Computed values

Within r2SCAN meta-GGA, Co1 Fe6 Mn1 (space group #123) is found to have a net magnetization of 0.00 Bohr magnetons per atom.
Bi3 Cu7 Sn6 (space group #166) was studied in r2SCAN meta-GGA, where its net magnetization equals 0.00 Bohr magnetons per atom.
Within r2SCAN meta-GGA, Mn1 S1 Si62 (space group #160) is found to have a net magnetization of 0.00 Bohr magnetons per atom.
As31 Ge8 Ir1 Si8 Zn16 (space group #1) was studied in r²SCANh, where its net magnetization equals 0.00 Bohr magnetons per atom.
C2 In2 Zr3 (space group #164) was studied in r2SCAN meta-GGA, where its net magnetization equals 0.00 Bohr magnetons per atom.
Within r²SCAN+rVV10, B8 Eu1 F32 Mg3 (space group #12) (remark: the magnetic order is undecided) is found to have a net magnetization of 0.16 Bohr magnetons per atom.
Th3P4-type Pa3As4 was studied in r2SCAN meta-GGA, where its net magnetization equals 0.41 Bohr magnetons per atom.
Within r2SCAN meta-GGA, Ag6 F12 Y1 (space group #148) is found to have a net magnetization of 0.16 Bohr magnetons per atom.